tetragonal Cl2CsI2K3 (space group I4/mmm) was studied in PET-OMAD-S (machine-learned potential) (remark: doubtful: the cell and its end members may not have kept one structure), where its energy of mixing from K2ClI and Cs2ClI in the P4/mmm structure equals 3.197 meV/atom.